Within r2SCAN, La2 N3 Ta1 in C2/c, No. 15 is found to have a mean Bader charge (La) of 1.71 e, a mean Bader charge (Ta) of 1.77 e and a mean Bader charge (N) of -1.73 e.